DFT results

Compound & Space group & System & Method & Remark & Softest optical mode frequency at q = 0 (negative if unstable) [1/cm] \\
\hline
TiSi5N8 & I-4 & - & GFN1-xTB (tight binding) & - & 181.4 \\
As1 I3 & R3̄, #148 & at a pressure of 2 GPa & SevenNet-0+D3(BJ) (machine-learned potential) & - & 40.11 \\
4H-SiC & P6₃mc, #186 & -1.6% uniaxial strain parallel to [0001] & GFN1-xTB (tight binding) & - & 166.3 \\
In1 N4 Sc2 Y1 & P4mm, #99 & (001) in-plane biaxial strain of -2.25%, no out-of-plane cell relaxation & PET-MAD-S 1.6 (machine-learned potential) & - & 118.7 \\
Al1 Li2 Ti1 & Fm3̄m, #225 & - & DFT-PBE & - & 231.1 \\
Ge2 Hf1 O5 Zn1 & P3m1, #156 & - & rVV10 & doubtful & 13.40 \\
wurtzite CdSe & P63mc & +2% uniaxial strain along [0001] & DFT-PBEsol & - & 34.48 \\
Sc2InGaO6 & P-3m1 & - & MACE-MPA-0+D3(BJ) (machine-learned potential) & - & 46.34 \\
N2 Nb1 V1 & Pmm2, #25 & - & SevenNet-l3i5 (machine-learned potential) & - & -108.7 \\
Ga1 H1 Sn1 Sr1 & P3m1, #156 & - & DFT-PBE & - & 97.19 \\
RhCuAl3 & P-3m1 & - & SevenNet-l3i5 (machine-learned potential) & - & 61.41 \\
Hf2 Mo1 O8 Ti1 & P4̄2m, #111 & - & CHGNet 0.3.0 (machine-learned potential) & - & 82.55 \\